First-principles data

HSE gives Al2 C2 Hf1 V3 (P3m1) a density of electronic states g(E) within roughly 0.2 eV on either side of the Fermi level of 0.379 states/eV per atom. r2SCAN+rVV10 predicts that Au2 In4 Ni1 (R-3m) (lattice parameters set to PdAu2In4 values) has a density of electronic states g(E) within roughly 0.2 eV on either side of the Fermi level of 0.405 states/eV per atom. HSE predicts that Ga2 Mg1 N4 Si1 (I-42m) (biaxial ε_∥ = -3%, (001) plane) has a calculated band-gap energy of 4.50 eV. SG4 predicts that Ir1 Na1 Te2 (P-3m1) has an average volume per atom of 24.7 Å³ per atom. r²SCAN predicts that antifluorite Na2Se (Fm-3m) has a unit cell dimension a of 6.772 angstrom, a ρ_calc of 2.673 g/cm³, a mean nearest-neighbor separation of 2.932 angstrom and an average distance d_avg from Se to the 8 nearest atoms of 2.932 angstrom. Measurements on it find a = 6.81 Å (fluorite, X-ray diffraction) and a density of 2.625 g/cm³ (283 K). GGA-PBEsol gives Cd1 Cs2 F6 Na1 (Fm-3m) (at 4 gigapascals) (remark: doubtful: the average over energy may be far from the value at the Fermi level itself, and can even change the other way) a density of electronic states g(E) within roughly 0.2 eV on either side of the Fermi level of 0.833 states/eV per atom. vdW-DF3-opt2 gives Ti2MoWGe4Si4 (C222) an average volume per atom of 14.6 Å³ per atom. MACE-MPA-0 (machine-learned potential) predicts that Ba2 Bi1 K1 O5 (Immm) (remark: without LO-TO splitting) has a highest-frequency Γ mode without LO–TO splitting of 545 cm-1. GW (G₀W₀@r2SCAN) predicts that Ge1 Mg1 O6 Y2 (R-3) has a calculated minimum direct energy gap of 7.316 eV. GGA-PBEsol predicts that In1 Mg5 (P-62m) has a ΔH_f of -0.05 eV atom⁻¹. rVV10 gives Cl1 I1 N1 (P-1) an average volume per atom of 30.4 Å³ per atom. LDA gives Ba1 O3 Pd1 (P63mc) (remark: doubtful: it includes the strain energy of another functional's geometry) a ΔH_f of -1.85 eV atom⁻¹. SevenNet-0 (machine-learned potential) predicts that Al1 Ga2 Ir2 Ti3 Zn1 (Amm2) (remark: without LO-TO splitting) has a highest-frequency Γ mode without LO–TO splitting of 278 cm-1. r2SCAN+D3(BJ) gives Bi4 S3 Sb2 (P-3m1) a lowest zone-centre optic mode frequency (negative when imaginary) of -51.02 cm-1. HISS gives Cd4 O3 S1 (I-42m) (at 12 gigapascals) a calculated band-gap energy of 2.06 eV. LDA gives Bi1 Mg2 Sb1 Sr1 (P3m1) an incompressibility of 42 GPa.